DFT results

| Formula | Case | Theory | Remark | Result |
|---|---|---|---|---|
| Cu(100)-c(2×2)-Cl (fourfold hollow sites) | reaction MoO2Cl2 → MoO2Cl2 (which only trades Cl with the surface, and is left with no bond to it), 1.01 nm² slab cell, gas phase at 10 Pa | transition-state theory on optB88-vdW//r²SCAN+rVV10 | r2SCAN+rVV10 missed its lab check on sticking probabilities; a higher saddle may lie on the way; a product has no bond to the surface, and might desorb; the saddle may be that of another motion | log10(k_−1/s⁻¹) for the reverse step at 250 °C 5.3 |
| amorphous MoO3 slab with a surface OH density of 4.1 per nm², modeling the native oxide on molybdenum | reaction Ru(tmm)(CO)3 → Ru(tmm)(CO)2* + CO (Ru(tmm)(CO)3 = tricarbonyl(trimethylenemethane)ruthenium) at a full inhibitor layer of aniline (bound by aniline + OH* → C6H6N* + H2O; 2.7 per nm²), less one molecule per cell,, 1.46 nm² slab cell, gas phase at 10 Pa | transition-state theory on optB88-vdW//r²SCAN+rVV10 | not checked against measurements; a structure isn't fully relaxed; from a constrained structure, not a true saddle; one patch of a glass that a learned potential made; with estimated vibrations | log10(k_−1/s⁻¹) for the reverse step at 250 °C 5.4 |
| non-crystalline SiO2 with 4.1 surface OH groups per square nanometer | reaction [C8H17O3P]H* + Hf(NMe2)4 → [C8H17O3P]Hf(NMe2)3* + HNMe2 (Hf(NMe2)4 = tetrakis(dimethylamido)hafnium) at a full inhibitor layer of octylphosphonic acid (bound by OctPO3H2 + OH* → PC8H18O3* + H2O; 4.1 per nm²), 1.45 nm² slab cell, gas phase at 10 Pa | transition-state theory on HSE06-D3(BJ)//r²SCAN+rVV10 | not checked against measurements; a product has no bond to the surface, and might desorb; one patch of a glass that a learned potential made; the slab has a lower form; with estimated vibrations | log10(k_−1/s⁻¹) for the reverse step at 250 °C 12.1 |
| CoSi2(111) (bare, Si-Co-Si termination) | reaction HfCl4 → HfCl3* + Cl* at a full inhibitor layer of (dimethylamino)trimethylsilane (bound by SiMe3(NMe2) → SiC5H14N* + H*; 2.7 per nm²), less one molecule per cell,, 1.10 nm² slab cell, gas phase at 10 Pa | transition-state theory on rev-vdW-DF2//r²SCAN+rVV10 | not checked against measurements; from a constrained structure, not a true saddle; the top may be a constrained point on the way into the layer; with estimated vibrations | log10(k_−1/s⁻¹) for the reverse step at 250 °C 9.3; log10 of the forward turnover frequency in s⁻¹ at 250 °C, neglecting the reverse reaction 2.9 |